First-principles data

* Zn2Cd2SeTe3 [Pmm2]: DFT (PBEsol) hole mass (harmonic mean over directions) 0.130 m_e
* ZnCdMg2Se2S2 [C2/m], 2/2 superlattice: MACE-MPA-0+D3(BJ) (machine-learned potential) formation energy -0.98 eV/atom
* CuI, isolated sheet, 2L, parallel, top-layer I over bottom-layer Cu: PBEsol+D3(BJ)+SOC ionization potential 4.42 eV
* PtClBr, isolated sheet: PBE+D3(BJ) density of states within about 0.2 eV of the Fermi level 2.102 states/eV per atom
* Hf2GeSiS2 [P-4m2]: PET-OMat-S (machine-learned potential) elastic constant C44 77.74 GPa, highest zone-centre vibration of the computed cell 316.1 cm⁻¹
* Hf3Zr3O2 [P321], 1 + 1 superlattice: DFT (PBE) density of states within about 0.4 eV of the Fermi level 0.602 states/eV per atom
* Al2Ga2SiCO2 [P3m1], 2/2 superlattice: MACE-MPA-0 (machine-learned potential) (remark: doubtful: it relaxed to a cell whose proportions differ from the given one's by over 8%) volume 14.5 Å³/atom
* NiCoPt2Fe2Mn2 [Pc], 2/2 superlattice: DFT-LDA magnetic moment 1.66 μB/atom